Calculated properties

| crystal | symmetry | system | functional | remark | energy of adsorption of CO (GGA-RPBE) [eV] |
|---|---|---|---|---|---|
| SnPd2Y | Fm-3m | (110)-oriented surface | RPBE | - | -1.02 |
| CuLaAs2 | P4/nmm | (102)-oriented surface | RPBE | - | -0.50 |
| Cu3Br2Cl | Imm2 | (010)-oriented surface | RPBE | relaxed again to a volume 13% larger than its try's | -0.02 |
| NpP | Fm-3m | (100) surface | RPBE | - | -0.68 |
| Rh8Sn13Te12 | R-3 | (10-11) surface | RPBE | - | -1.49 |